First-principles data

SCAN+rVV10 predicts that tetragonal Ge1 O4 Si1 (I-4, No. 82) has a ΔH_mix relative to SiO2 (I-42d) and GeO2 (I-42d) of 12.75 meV per atom.